Within r2SCAN+rVV10, the band of the antisymmetric deformation of CH3 bonded to N (mixed with the antisymmetric deformation of CH3 bonded to Si; 4 modes per cell) at the reacting site before the step O-H* + O-SiMe2(NMe2)* → (O)2SiMe2* + HNMe2 (earlier: SiMe2(NMe2)2 binds at O-H and loses NMe2 as HNMe2) on hydroxylated α-Al2O3(0001) (15.3 bridging OH/nm²) (computational cell 1.4 nm² in area) (remark: such values missed their lab check in r2SCAN+rVV10) is found to have a harmonic wavenumber (intensity-weighted mean) of 1492 cm-1 and a harmonic wavenumber with D in place of H of 1073 cm-1.
Within PBEsol at r2SCAN's lattice, substitutional As on the N site adjacent to the Be interstitial in hexagonal gallium nitride (charge +2, Cs symmetry, local vibrational mode: the 3rd highest of 7, mostly of atoms other than the defect's Be, in a phonon gap) (remark: its lab check passed, but had no case like this) is found to have a harmonic wavenumber of 487 cm-1.
The band of the C-C stretch of CH bonded to two C and Hf (mixed with the bend of CH bonded to two C and Hf; 2 modes per cell) at the reacting site after the step O-H* + HfCp(NMe2)3 → O-Hf(C5H5)(NMe2)2* + HNMe2 on hydroxylated α-cristobalite SiO2(101) (single silanols, 4.9 OH/nm²) (computational cell 1.6 nm² in area) was studied in rev-vdW-DF2 (remark: such values missed their lab check in r2SCAN+rVV10; the product may have lower forms), where its harmonic wavenumber (intensity-weighted mean) equals 1364 cm-1.
The H interstitial adjacent to the H interstitial in zinc blende ZnS in F-43m, cubic (charge 0, D2d symmetry, local vibrational mode: the highest of 4, mainly a stretch of H-H) was studied in PBEsol at r2SCAN's lattice, where its harmonic wavenumber (64-site cell, one k-point) equals 3955 cm-1.
Within PBEsol, the band of the antisymmetric N-C stretch of CH3 bonded to N (mixed with the rock of CH3 bonded to N; the higher in wavenumber of 2 such; 4 modes per cell) at the reacting site after the step Hf(NMe2)4 → Hf(NMe2)3* + NMe2* on bare Ru(0001) (1.0 nm² cell) (remark: such values missed their lab check in r2SCAN+rVV10; the product may have lower forms) is found to have a harmonic wavenumber (intensity-weighted mean) of 1169 cm-1.
The band of the O-H stretch of OH bonded to Hf (one mode per cell) at the reacting site before the step O-H* + MoOCl4 → O-MoOCl3* + HCl on hydroxyl-terminated monoclinic HfO2(-111) with 2.3 terminal and 2.3 bridged OH per nm² (computational cell 1.3 nm² in area) was studied in rev-vdW-DF2 (remark: such values missed their lab check in r2SCAN+rVV10; other bonds also changed, which the equation doesn't show), where its harmonic wavenumber equals 3684 cm-1.
The band of the C-C stretch of CH3 bonded to C (mixed with the rock of CH3 bonded to C; symmetric N-C stretch of CH bonded to two C and N; the highest in wavenumber of 3 such; one mode per cell) at the reacting site after the step SiH3(NiPr2) → SiH3* + NiPr2* on Mo(110) (clean) (computational cell 1.1 nm² in area) was studied in r2SCAN+rVV10 (remark: such values missed their lab check in r2SCAN+rVV10; the product may have lower forms), where its harmonic wavenumber equals 925 cm-1 and its harmonic wavenumber with D in place of H equals 778 cm-1.
The band of the bend of SiH bonded to two Cl and N (mixed with the symmetric Si-N stretch of NH bonded to two Si; skeletal bend at SiH bonded to two Cl and N; the lower in wavenumber of 2 such; one mode per cell) at the reacting site after the step N-H* + SiHCl3 → N-SiHCl2* + HCl on β-Si3N4(0001) surface terminated with 6.0 NH2 and 6.0 NH per nm² (computational cell 1.5 nm² in area) was studied in PBEsol (remark: such values missed their lab check in r2SCAN+rVV10; the product may have lower forms), where its harmonic wavenumber equals 783 cm-1.
Within r²SCAN, a W vacancy defect adjacent to the H interstitial in 2H-tungsten disulfide in P6_3/mmc, hexagonal (2H polytype, at the measured lattice, charge 0, Cs symmetry, local vibrational mode: the 3rd highest of 3, a bend or wag of H across its bond to S) is found to have a harmonic wavenumber of 672 cm-1, a harmonic wavenumber (D in place of the defect's H) of 493 cm-1 and a harmonic wavenumber (³⁴S in place of ³²S at an S 1.35 Å from the defect's H) of 672 cm-1.
Ca on Y's site next to N on O's site in cubic Y2O3 in Ia-3 (charge +2, C1 symmetry, local vibrational mode: the only one, mainly a stretch of O-N) was studied in HSE06 at r2SCAN's lattice (remark: its lab check passed, but had no case like this), where its harmonic wavenumber equals 1508 cm-1.
As on Ga's site next to Be on Ga's site in zinc-blende GaAs in F-43m (charge 0, Cs symmetry, local vibrational mode: the 2nd highest of 3) was studied in RPBE at r2SCAN's lattice, where its harmonic wavenumber (64-site cell, one k-point) equals 521 cm-1.
Within HSE06 at r2SCAN's lattice, substitutional Si on the In site adjacent to substitutional Zn on the Ga site in CuAu-type InGaAs2 (In and Ga in alternate (001) planes (the real alloy is mostly random), charge 0, C1 symmetry, local vibrational mode: the highest of 3) is found to have a harmonic wavenumber (64-site cell, one k-point) of 381 cm-1.
Substitutional B on the C site adjacent to substitutional B on the Si site in 4H-silicon carbide in P6_3mc, hexagonal (4H polytype, charge 0, Cs symmetry, local vibrational mode: the highest of 2, mostly of atoms other than the defect's B and B, in a phonon gap) was studied in HSE06 at r2SCAN's lattice (remark: its lab check passed, but had no case like this), where its harmonic wavenumber equals 696 cm-1.
Within r2SCAN+rVV10, the band of the bend of OH bonded to In and Zn (the higher in wavenumber of 2 such; one mode per cell) at the reacting site before the step O-H* + O-SiH2(NHtBu)* → (O)2SiH2* + tBuNH2 (earlier: SiH2(NHtBu)2 binds at O-H and loses NHtBu as tBuNH2) on a-InGaZnO4 (6.9 OH/nm²) (computational cell 1.2 nm² in area) (remark: such values missed their lab check in r2SCAN+rVV10; one small patch, and a learned potential made the glass) is found to have a harmonic wavenumber of 879 cm-1 and a harmonic wavenumber with D in place of H of 647 cm-1.
Substitutional Li on the Zn site adjacent to substitutional Si on the Zn site in wurtzite zinc oxide in P6_3mc, hexagonal (charge +1, Cs symmetry, local vibrational mode: the 7th highest of 8 found about its light atoms, in a phonon gap) was studied in r²SCAN (remark: its lab check passed, but had no case like this; further local modes may be missing), where its harmonic wavenumber equals 334 cm-1 and its harmonic wavenumber (¹⁸O in place of ¹⁶O at an O 1.66 Å from the defect's Si) equals 333 cm-1.
Within r2SCAN+rVV10, a gain peak (mostly the Ge-H stretch of GeH bonded to Ge and two Si) in the infrared difference spectrum (after less before, reacting groups only, field normal to the surface, 20 cm-1 line width) of the step Ge2H6(g) → Ge2H5* + H* (at the two atoms of one dimer (bare Ge and bare Ge)) on pristine Si(001)(2×1) (computational cell 2.4 nm² in area) (remark: the product may have lower forms) is found to have a harmonic wavenumber of 2064 cm-1.
Within r2SCAN+rVV10, the band of the antisymmetric P-H stretch of PH2 bonded to Ge (one mode per cell) at the reacting site after the step PH3(g) → PH2* + H* (at the two atoms of one dimer (bare Ge and bare Ge)) on pristine Ge(001)(2×1) (computational cell 2.6 nm² in area) (remark: the product may have lower forms) is found to have a harmonic wavenumber of 2361 cm-1, an anharmonic wavenumber (Morse estimate) of 2269 cm-1 and a harmonic wavenumber with D in place of H of 1697 cm-1.
The band of the rock of CH3 bonded to Si (the 3rd highest in wavenumber of 3 such; one mode per cell) at the reacting site after the step SiMe3(NMe2) → SiMe3* + NMe2* on Al(111) (clean) (computational cell 1.1 nm² in area) was studied in PBEsol (remark: such values missed their lab check in r2SCAN+rVV10; the product may have lower forms), where its harmonic wavenumber equals 639 cm-1.
Within r²SCAN, the H interstitial adjacent to the H interstitial in rhombohedral perovskite lanthanum aluminate (charge +2, Ci symmetry, local vibrational mode: the 4th highest of 5, shared by the defect's H and H) is found to have a harmonic wavenumber of 1131 cm-1 and a harmonic wavenumber (D in place of H at both of the defect's H) of 808 cm-1.
Substitutional N on the O site adjacent to substitutional Si on the La site in hexagonal lanthanum oxide in P-3m1, trigonal (charge +3, at a 4-fold site of O, C1 symmetry, local vibrational mode: the 3rd highest of 5, mainly a stretch of O-Si) was studied in r²SCAN (remark: its lab check passed, but had no case like this), where its harmonic wavenumber equals 857 cm-1, its harmonic wavenumber (³⁰Si in place of ²⁸Si at the defect's Si) equals 847 cm-1 and its harmonic wavenumber (¹⁸O in place of ¹⁶O at an O 1.65 Å from the defect's Si) equals 822 cm-1.
The band of the antisymmetric Mg-O stretch of O bonded to Hf and three Mg (one mode per cell) at the reacting site after the step O-H* + Hf(NMe2)4 → O-Hf(NMe2)3* + HNMe2 on hydroxyl-terminated MgO(111) (bridging OH, 13.1 nm⁻²) (computational cell 0.9 nm² in area) was studied in r2SCAN+rVV10 (remark: such values missed their lab check in r2SCAN+rVV10; the product may have lower forms; less sure, as it couples to atoms that were held), where its harmonic wavenumber equals 503 cm-1.
Within PBEsol, the band of the bend of CH bonded to two C and Ru (mixed with the C-C stretch of CH bonded to two C and Ru; the 4th highest in wavenumber of 6 such; 6 modes per cell) at the reacting site after the step Ru(EtCp)2 → C14H17Ru* + H* (Ru(EtCp)2 dissociates at a C-H bond of an ethyl's CH3) on Ir(111), with a quarter layer of O in fcc hollows (2×2) (1.0 nm² cell) (remark: such values missed their lab check in r2SCAN+rVV10; the product may have lower forms) is found to have a harmonic wavenumber (intensity-weighted mean) of 1013 cm-1.
The band of the antisymmetric C-H stretch of CH3 bonded to Si (6 modes per cell) at the reacting site after the step SiMe3(NMe2) → SiMe3* + NMe2* on Cu(100) (clean) (computational cell 1.0 nm² in area) was studied in r2SCAN+rVV10 (remark: such values missed their lab check in r2SCAN+rVV10; the product may have lower forms), where its harmonic wavenumber (intensity-weighted mean) equals 3052 cm-1, its anharmonic wavenumber (Morse estimate) equals 2921 cm-1 and its harmonic wavenumber with D in place of H equals 2257 cm-1.
Substitutional N on the O site adjacent to substitutional N on the O site in cubic scandium oxide (charge +1, C2 symmetry, local vibrational mode: the only one, mainly a stretch of N-N) was studied in HSE06 at r2SCAN's lattice (remark: its lab check passed, but had no case like this), where its harmonic wavenumber equals 1167 cm-1.